First-principles data

Crystal  Space group  Theory  Remark  LaYO₃–LaScO₃ mixing energy (P21/m endmembers as reference) [meV atom⁻¹]
lanthanum yttrium scandium oxide La₂YScO₆  Pm  DFT (PBEsol)  doubtful: it includes the strain energy of another functional's geometry  42.70